Calculated properties

Formula  Case  Theory  Remark  ⁶⁷Zn quadrupolar coupling constant C_Q [MHz]
amorphous InGaZnO4 (cooled at 3 K/ps)  Zn atom (bonded to 5 O; 3.13 Å from the defect) at interstitial H (charge -1; as H on metal; nearest metals Zn at 1.8 Å, Zn at 2.0 Å, Ga at 2.0 Å, Ga at 2.8 Å and Zn at 3.1 Å)  HSE06 on r²SCAN geometries  such values missed their lab check; a learned potential made the glass; usually not the lowest form at this charge  -27.3